Compound	Space group	Case	Theory	Remark	Result
delafossite LaCuO2	R-3m	-	PBEsol+U	-	theoretical widest band gap in the vicinity of the Fermi level 3.003 eV; theoretical occupied-unoccupied gap 3.003 eV
trigonal ordered Ga0.5Al0.5P0.5As0.5	P3m1	Si replacing P, site fraction 1/9	sX-LDA	doubtful	M_tot per cell 1 Bohr magnetons
rhombohedral La5Y3S8	R-3m	-	PET-MAD-S 1.6+D3(BJ) (machine-learned potential)	-	B0 82 GPa
NbSe2	P63/mmc	Mn substituting for Nb (site 2 of 2), 1 in 12	vdW-DF-C09	doubtful: it includes the strain energy of another functional's geometry	energy of substitution 1.52 eV
Y2Cu3GaGe4	C222	Ag substituting for Cu (4-fold site), 1 in 9	HSE06	-	energy of substitution 0.42 eV
rhombohedral ordered In0.6Ga0.4As0.8Sb0.2	R3m	-	r2SCAN+rVV10	-	mean atomic volume 27.1 Å³ per atom
MgPdGa	I4mm	-	HSE06	doubtful: it includes the strain energy of another functional's geometry	E_form -0.68 eV per atom
tetragonal Ca5ZnIn4(110) surface	P4/mmm	slab thickness = 5.3 Å	r2SCAN+SOC	doubtful: it includes the strain energy of another functional's geometry	γ_surf 0.68 J m-2
tetragonal La8IrPt5	I-4	neutral La vacancy (next to 3 Pt), relative to the pure elements, supercell of 28 atoms	PET-OMAD-S (machine-learned potential)	-	formation enthalpy 1.81 eV
tetragonal Fe5CoNi4(110) surface	P4/m	slab thickness = 7.9 Å	r2SCAN+rVV10	-	net magnetic moment μ 2.00 Bohr magnetons per atom
monoclinic NaAlPO4F	C2/c	neutral antisite Al on the P sublattice, relative to the pure elements, supercell of 48 atoms	PBEsol	-	formation enthalpy 4.66 eV
cubic PtSbTe	P2_13	Cu replacing Pt, site fraction 1/8	HSE06	-	energy of substitution 1.04 eV
orthorhombic MnAlF5	Cmcm	Ga replacing Al, site fraction 1/6	r2SCAN+rVV10	-	energy of substitution 3.96 eV
tetragonal Nb2Ru3Al(110) surface	P4/mmm	slab thickness = 6.6 Å	MACE-MPA-0 (machine-learned potential)	-	γ_surf 1.97 J m-2
tetragonal KTaN2	I-42d	-	r2SCAN+rVV10	-	average electron effective mass 0.62 m₀
orthorhombic Ta2Ru5As(100) surface	Pbam	slab thickness = 5.4 Å	r2SCAN+D3(BJ)-ATM	-	γ_surf 2.93 J m-2
cubic ordered Mg0.5Zn0.5Sc	Fm-3m	-	TM	-	average DOS within approximately ±0.4 eV of the Fermi level 0.900 states/eV per atom
trigonal Al2NP	P3m1	neutral N vacancy (site 1 of 2), cell size N_atoms = 32	WC	doubtful: the moment doesn't fit the electron count, so bands are partly filled on this k-mesh	M_tot per cell 0.556 Bohr magnetons; maximum site-projected spin moment 0.019 Bohr magnetons
Mg2NiAg	Fm-3m	(110) surface, 4.5 Å film	r2SCAN	-	γ_surf 1.02 J m-2
B1 scandium monosulfide	-	Cu replacing Sc, site fraction 1/16	HSE06	-	average DOS within approximately ±0.4 eV of the Fermi level 0.384 states/eV per atom
tetragonal Sr5Ca(110) surface	P4/mmm	slab thickness = 13.1 Å	PBEsol	-	average DOS within approximately ±0.2 eV of the Fermi level 1.219 states/eV per atom
IrFe4Ru4	I4/mmm	-	PET-OMat-S (machine-learned potential)	-	second-order elastic constant C44 215.5 GPa; maximum zone-centre phonon frequency ω_max of the modelled cell 269.7 cm^-1; mixing energy relative to IrRu8 and IrFe8 in the I4/mmm structure 30.18 meV atom⁻¹; νH 0.230; polycrystalline longitudinal sound velocity 6.188 km s⁻¹; vt (polycrystal) 3.665 km s⁻¹
orthorhombic Fe4PdNi5	Pmmm	-	SevenNet-l3i5 (machine-learned potential)	-	polycrystalline shear modulus in the Voigt-Reuss-Hill approximation 65.04 GPa; Hill Young's modulus EH 177.4 GPa; νH 0.363; polycrystalline longitudinal sound velocity 5.846 km s⁻¹; vt (polycrystal) 2.708 km s⁻¹; Debye temperature from elastic constants 400.4 K
trigonal ordered Zr0.75Ti0.25As	P3m1	-	r2SCAN	-	average DOS within approximately ±0.4 eV of the Fermi level 0.399 states/eV per atom